Computed values

At the DFT-PBEsol level, zinc metagermanate in R3c, rhombohedral (constrained to the ZnSnO$_{3}$ lattice) shows a mean distance to the closest neighbouring atom of 1.947 angstrom and a mean bond length between the Ge site and its 6 nearest neighbours of 2.051 angstrom.

According to DFT-PBE, CrVO$_{3}$ in R3, rhombohedral (constrained to the TiVO$_{3}$ lattice) has a mean distance to the closest neighbouring atom of 1.994 angstrom and a mean bond length between the Cr site and its 6 nearest neighbours of 2.038 angstrom.

According to PBE+D3(BJ), trigonal tellurium (remark: doubtful) has a mean distance to the closest neighbouring atom of 2.935 angstrom, a shortest Te nearest-neighbour distance of 2.935 angstrom and a longest center-to-vertex distance in the Te coordination polyhedron of 2.935 angstrom.

According to PBE+D3(BJ), BiSb$_{3}$Te$_{6}$ in R3m, rhombohedral (uniaxial [1$\bar{1}$00] strain of -3.6%, laterally clamped) has a mean distance to the closest neighbouring atom of 3.003 angstrom, a shortest Sb nearest-neighbour distance of 2.962 angstrom and a longest center-to-vertex distance in the Sb coordination polyhedron of 3.136 angstrom.

At the DFT-PBE level, Cs$_{5}$NaSe$_{3}$ in P$\bar{6}$2m, hexagonal (constrained to the Rb$_{5}$NaSe$_{3}$ lattice) shows a mean distance to the closest neighbouring atom of 3.202 angstrom and a mean first-shell distance ⟨R⟩ for the Cs site of 3.643 angstrom.

At the DFT-PBE level, ordered Mg$_{0.2}$Zn$_{0.8}$O in R3m, rhombohedral (constrained to the CdZn$_{4}$O$_{5}$ lattice) shows a mean distance to the closest neighbouring atom of 2.046 angstrom and a mean bond length between the Mg site and its 4 nearest neighbours of 2.036 angstrom.

At the PBE+D3(BJ) level, BiSb$_{5}$Te$_{6}$ in P3m1, trigonal (uniaxial [11$\bar{2}$0] strain of +1%, laterally clamped) shows a mean distance to the closest neighbouring atom of 3.034 angstrom, a shortest Te nearest-neighbour distance of 3.009 angstrom and a longest center-to-vertex distance in the Te coordination polyhedron of 3.410 angstrom.

At the DFT-PBEsol level, a nanosheet of PbNb$_{2}$S$_{6}$ shows a mean distance to the closest neighbouring atom of 2.507 angstrom, a vertical height h between the lowest and highest atoms of 3.916 angstrom, a cell parameter a of 3.213 angstrom, a unit-cell edge length b of 20.46 angstrom and a mean bond length between the Pb site and its 4 nearest neighbours of 2.867 angstrom.

According to DFT-r2SCAN, ordered W$_{0.375}$Mo$_{0.625}$N in C2/m, monoclinic (uniaxial [001] strain of +2%, laterally clamped) has a mean distance to the closest neighbouring atom of 2.161 angstrom, a shortest W nearest-neighbour distance of 2.152 angstrom and a longest center-to-vertex distance in the W coordination polyhedron of 2.224 angstrom.

According to DFT-PBEsol, Li2TaNbO6 in C2 (+1% biaxial strain in the (100) plane, other dimensions held) has a mean distance to the closest neighbouring atom of 1.976 angstrom, a shortest Ta nearest-neighbour distance of 1.959 angstrom and a longest center-to-vertex distance in the Ta coordination polyhedron of 2.037 angstrom.

According to PBE+D3(BJ), In$_{6}$TeSe$_{2}$S$_{3}$ in Cm, monoclinic (uniaxial [100] strain of -3.6%, laterally clamped) has a mean distance to the closest neighbouring atom of 2.594 angstrom, a shortest S nearest-neighbour distance of 2.537 angstrom and a longest center-to-vertex distance in the S coordination polyhedron of 2.560 angstrom.

According to DFT-PBEsol, a nanosheet of MoW$_{3}$Se$_{6}$Te$_{2}$ (uniaxially strained in-plane by +2%, normal to a shortest lattice vector, remaining dimensions unchanged) has a mean distance to the closest neighbouring atom of 2.553 angstrom, a vertical height h between the lowest and highest atoms of 3.540 angstrom, a shortest W nearest-neighbour distance of 2.520 angstrom and a longest center-to-vertex distance in the W coordination polyhedron of 2.724 angstrom.

At the DFT-PBEsol level, yttrium tantalate in I$\bar{4}$m2, tetragonal (constrained to the ScTaO$_{4}$ lattice) shows a mean distance to the closest neighbouring atom of 1.962 angstrom and a mean bond length between the Y site and its 6 nearest neighbours of 2.156 angstrom.

According to DFT-PBEsol, a nanosheet of SnZrSe$_{4}$ has a mean distance to the closest neighbouring atom of 2.685 angstrom, a vertical height h between the lowest and highest atoms of 3.199 angstrom, a cell parameter a of 3.716 angstrom, a unit-cell edge length b of 6.685 angstrom and a mean bond length between the Zr site and its 6 nearest neighbours of 2.688 angstrom.

At the DFT-PBE level, alpha-GaPO4 in P3121 (+3% shear strain between [1-100] and [0001]) shows a mean distance to the closest neighbouring atom of 1.595 angstrom, a shortest Ga nearest-neighbour distance of 1.837 angstrom and a longest center-to-vertex distance in the Ga coordination polyhedron of 1.851 angstrom.

At the rev-vdW-DF2 level, WMo$_{3}$S$_{4}$Te$_{4}$ in P3m1, trigonal (uniaxial [11$\bar{2}$0] strain of -2.25%, laterally clamped) shows a mean distance to the closest neighbouring atom of 2.546 angstrom, a shortest S nearest-neighbour distance of 2.419 angstrom and a longest center-to-vertex distance in the S coordination polyhedron of 2.457 angstrom.